First-principles data

monoclinic HfO2 (space group P21/c), Zr on Hf's site, charge -1, spin 1/2, about C1 symmetry, nucleus: Hf with 7 O at 2.07 to 2.25 Å, 3.32 Å from the atom with the most spin / HSE06 (remark: hardly checked against measurements for such a metal; the orbital term is left out, and may be large; the isotropic part lacks core polarization) / ¹⁷⁷Hf Fermi contact hyperfine interaction -11.2 MHz / ¹⁷⁷Hf anisotropic hyperfine parameter b (A∥ = a + 2b) 2.85 MHz